Calculations on CsRbPtP2 (Cmcm) with r2SCAN+rVV10, harmonic yield a root-mean-square displacement of Rb along one axis at 298 K by r2SCAN with dispersion forces of 0.144 Å.

With r2SCAN+rVV10, harmonic, we obtain for Au2AgRbSe2 (C2/m) (element: Rb) a root-mean-square displacement of Rb along one axis at 298 K by r2SCAN with dispersion forces of 0.191 Å.